With PBEsol with spin-orbit coupling, self-consistent, we obtain for orthorhombic ReMnSi (No. 62) a self-consistent anisotropy constant K in PBEsol of 6.67 MJ/m³ and a self-consistent anisotropy energy per magnetic atom in PBEsol of 1.725 meV.